BaBiMn3AlO7 [No. 159] was studied in r2SCAN+U, where its volumetric mass density equals 5.68 g/cm3 and its energy above the convex hull of competing phases equals 46 meV per atom.
Within DFT (r2SCAN), Hf9C4N6 [No. 63] is found to have a net magnetization of 0.00 μ_B/atom.
Within DFT (r2SCAN), the (10-110) facet of Zr5C4N [No. 166] (remark: on (1 0 −1 10), N next to Zr, H to C and Zr) is found to have a DFT-r2SCAN reaction barrier for NH3 dissociation from the adsorbed molecular precursor of 0.81 eV and a r2SCAN transition-state energy for NH3 dissociation of -0.08 eV.
The (001) surface of Cs3Ta2As4O12Cl [P-1] was studied in DFT (r2SCAN), where its depth of the valence band maximum below the vacuum level in semilocal DFT equals 4.38 eV and its electron affinity (semilocal DFT) equals 0.75 eV.
Within DFT (r2SCAN), Co2ZnB2 [No. 65] is found to have a shear modulus G of 105 GPa and a tensile modulus of 260 GPa.
Within DFT (r2SCAN), IrPtB2 [Pmma] is found to have a net magnetization of 0.00 μ_B/atom.
TiNiSn (titanium nickel tin) [No. 216] was studied in LAK, where its net magnetization equals 0.00 μ_B/atom.
Ga3CrO6 [No. 11] was studied in r2SCAN+U, with faces that a learned potential relaxed and DFT didn't, where its E_form of a 5 nm particle from MLFF-relaxed slabs not re-relaxed in DFT equals -2.116 eV per atom.
Within DFT (r2SCAN), the (010) facet of BaCaTi2O6 [No. 26] is found to have a valence band maximum below the vacuum level of 6.29 eV.
Within r2SCAN+rVV10, (CH4)8(CS2) [No. 1] is found to have a volume per atom of 10.0 A^3/atom.
Within DFT (r2SCAN), Zr10Pb3B16 [No. 156] is found to have a volume per atom of 12.8 A^3/atom.
The (131) facet of NbPtAl [No. 63] was studied in DFT (r2SCAN), where its surface energy per unit area equals 2.27 J/m2.
The (01-15) facet of Sc4N3 [No. 166] was studied in DFT (r2SCAN), where its E_vac − EF equals 2.88 eV.
A neutral V(O) center in SrMnSiO5 [No. 2] was studied in DFT (r2SCAN), where its ΔM_tot per vacancy equals 0.00 μB.
Within r2SCAN+rVV10, Cs2F [No. 194] is found to have an exfoliation energy of 27.8 meV/Å² and an exfoliation energy per unit area without the van der Waals term of 23.6 meV/Å².
K2CuV2O8 [No. 18] was studied in r2SCAN+U (remark: the magnetic order is undecided), where its net magnetization equals 0.08 μ_B/atom.